Simulation summary

| crystal | space group | case | functional | share of the ballistic conductance (layer 1 from the top, Si) [%] | share of the ballistic conductance (layer 2 from the top, Si) [%] | share of the ballistic conductance (layer 3 from the top, Ta) [%] | share of the ballistic conductance (layer 4 from the top, Si) [%] | share of the ballistic conductance (layer 5 from the top, Si) [%] | share of the ballistic conductance (layer 6 from the top, Ta) [%] |
|---|---|---|---|---|---|---|---|---|---|
| TaSi2 | P6222 | free-standing (10-10) slab, 0.78 nm thick,, 11 atomic layers, symmetric Si termination, as-cut d12 = 0.66 Å to the subsurface Si layer, T = 300 K, I ∥ [1-210], atomic-sphere projection | r²SCAN | 9.4 | 3.1 | 22.5 | 2.6 | 2.7 | 16.7 |